monoclinic Cl3LiMg (space group P2_1/m, no. 11); HSE; calculated direct gap Eg^dir: 6.93 eV
monoclinic Ca3Mg2Sb2Te2 (space group C2/c, no. 15); HSE; calculated direct gap Eg^dir: 1.72 eV
orthorhombic lithium metaantimonate (space group Fddd, no. 70); HSE; calculated direct gap Eg^dir: 4.73 eV
Cs2HgF4 (space group I4/mmm); HSE; calculated direct gap Eg^dir: 5.19 eV